Computed values

L21 Co2MnSi ((110) plane strained biaxially by +4.5%) was studied in MACE-MPA-0 (machine-learned potential), where its lowest Γ-point phonon frequency excluding acoustic modes (imaginary reported as negative) equals 156.6 cm⁻¹.

Within MACE-MPA-0+D3(BJ) (machine-learned potential), Na3TeO3F3 (R3, #146) (pressure: 12 GPa) is found to have a lowest Γ-point phonon frequency excluding acoustic modes (imaginary reported as negative) of 152.7 cm⁻¹.

CuO (P4_2/mmc, #131) was studied in WC, where its lowest Γ-point phonon frequency excluding acoustic modes (imaginary reported as negative) equals 167.5 cm⁻¹.

Ag4BaAs2 (R-3m, #166) was studied in HSE06, where its lowest Γ-point phonon frequency excluding acoustic modes (imaginary reported as negative) equals 38.13 cm⁻¹.

Within Stillinger-Weber (force field), Zn3HgS2Se2 (Pm, #6) (+2% [100] uniaxial strain) is found to have a lowest Γ-point phonon frequency excluding acoustic modes (imaginary reported as negative) of 66.15 cm⁻¹.

Within PBEsol, L12 HfPt3 (Pm-3m) (-2.25% biaxial strain in the (001) plane, other dimensions held) is found to have a lowest Γ-point phonon frequency excluding acoustic modes (imaginary reported as negative) of 125.3 cm⁻¹.

Pb2BaF6 (Immm, #71) was studied in PBEsol, where its lowest Γ-point phonon frequency excluding acoustic modes (imaginary reported as negative) equals 45.19 cm⁻¹, its ε_∞ (isotropic average) equals 3.048 and its n_avg (long-wavelength limit, mean over directions) equals 1.746.

Within HSE06, AlCuNiTi (F-43m, #216) is found to have a lowest Γ-point phonon frequency excluding acoustic modes (imaginary reported as negative) of 131.5 cm⁻¹.

Within PET-MAD-S 1.6 (machine-learned potential), L12 Rh3V (-2.4% [001] uniaxial strain) is found to have a lowest Γ-point phonon frequency excluding acoustic modes (imaginary reported as negative) of 141.9 cm⁻¹.

Within Stillinger-Weber (force field), wurtzite CdTe ((11-20) plane strained biaxially by +2%) is found to have a lowest Γ-point phonon frequency excluding acoustic modes (imaginary reported as negative) of 46.87 cm⁻¹.

YRuZn (P-6m2) was studied in PET-OMAD-S (machine-learned potential), where its lowest Γ-point phonon frequency excluding acoustic modes (imaginary reported as negative) equals 103.6 cm⁻¹.

Within optPBE-vdW, RuTiLiSb (F-43m, #216) is found to have a lowest Γ-point phonon frequency excluding acoustic modes (imaginary reported as negative) of 185.6 cm⁻¹.